Simulation summary

1. Al2Ti3 (R-3m, #166): DFT (r2SCAN) real part of the dielectric constant at a wavelength of 633 nm 2.8, ε″(633 nm) 22
2. Ba2LuReO6 (Fm-3m): DFT (r2SCAN) absorptive part of the interband relative permittivity at 0.5 eV 0.48, absorptive part of the interband relative permittivity at 0.75 eV 0.03, absorptive part of the interband relative permittivity at 1 eV 0.04, absorptive part of the interband relative permittivity at 1.25 eV 2.5, absorptive part of the interband relative permittivity at 1.5 eV 7.5, absorptive part of the interband relative permittivity at 2 eV 0.02
3. AuScSr (P4/nmm, #129): DFT (r2SCAN) elastic stiffness C11 63.8 GPa, elastic stiffness C12 35.5 GPa, elastic stiffness C13 35.4 GPa, elastic stiffness C33 57.9 GPa, elastic stiffness C44 16.3 GPa, elastic stiffness C66 14.6 GPa
4. MoO7P2 (P21/c, #14): r²SCAN+U net magnetic moment μ 0.20 Bohr magnetons per atom
5. Cs2F7Np (C2/c, #15), 237Np Mössbauer spectrum: DFT (r2SCAN) Np isomer shift relative to NpAl2 -36 mm/s
6. MgPdPt4 (P21/m, #11): DFT (r2SCAN) absorptive part of the interband relative permittivity at 3 eV 12, absorptive part of the interband relative permittivity at 5 eV 5.0
7. AgAlY6 (I4/mmm, #139): DFT (r2SCAN) net magnetic moment μ 0.00 Bohr magnetons per atom
8. CdSb4Sn2Zn (I-4, #82): r²SCAN+rVV10 atomic volume 32.7 Å^3/atom
9. Ra2Cu2CmNbO8 (P4/mmm, #123): r²SCAN shifted to the HSE06 gap ordinary-ray index of refraction at a wavelength of 589 nm 2.87, index of refraction along c at a wavelength of 589 nm 2.21
10. Sr2Zn3(PO4)2(TeO3)2 (P21/c): hybrid DFT (HSE06) calculated direct band gap 5.54 eV, bandgap calculated with spin–orbit coupling (SOC) 5.34 eV, calculated direct gap E_g,dir with spin-orbit coupling included 5.51 eV
11. RuSc6Sn2 (P-62m, #189): DFT (r2SCAN) absorptive part of the interband relative permittivity at 0.5 eV 58, absorptive part of the interband relative permittivity at 0.75 eV 48, absorptive part of the interband relative permittivity at 1 eV 33, absorptive part of the interband relative permittivity at 1.25 eV 24, absorptive part of the interband relative permittivity at 1.5 eV 17, absorptive part of the interband relative permittivity at 2 eV 15
12. O8Ra3Tc2 (R-3m, #166): DFT (r2SCAN) Tc-site V_zz 0.87 ×10²¹ V/m², EFG asymmetry (Tc) 0.11, Tc quadrupolar coupling constant C_Q (absolute value) 2.70 MHz, highest zero-field quadrupole resonance frequency of the Tc nuclei 0.450 MHz